[r2SCAN+rVV10] (0001) surface of LaF₃, ligand transfer F* + AlCl(CH3)2 → Cl* + AlF(CH3)2, which hands Cl to a top La atom (originally bonded to 9 F; already with 2 Cl in place of as many F), 1.33 nm² cell (remark: this method missed its lab check on barriers; a higher saddle may lie on the way; a lower path may exist; a more strongly bound state lies off this path; the saddle may be that of another motion): overall barrier including desorption (largest rise from any state to a later one) = 2.00 eV
[rev-vdW-DF2//r2SCAN+rVV10] F-terminated β-Ga₂O₃(010) (11.6 F/nm²), ligand transfer F* + B(NMe2)3 → NMe2* + BF(NMe2)2, which hands NMe2 to a top Ga atom (originally bonded to 3 F and 2 O), 1.37 nm² cell (remark: r2SCAN+rVV10 missed its lab check on barriers; a lower path may exist; a more strongly bound state lies off this path; the surface is metastable, as it has a lower form): overall barrier including desorption (largest rise from any state to a later one) = 0.86 eV
[HSE06-D3(BJ)//r2SCAN+rVV10] amorphous InGaZnO4 with 6.9 OH per nm², reaction O-H* + Zr(NMe2)4 → O-Zr(NMe2)3* + HNMe2 (first ligand exchange), 1.16 nm² cell (remark: r2SCAN+rVV10 missed its lab check on barriers; no saddle was found; one patch of a glass that a learned potential made; the barrier from the intact adsorbed state is unknown; the path ends above the lowest product, and the step's own rise may be far lower): overall energy barrier including desorption (largest rise from any state to a subsequent one) = 1.04 eV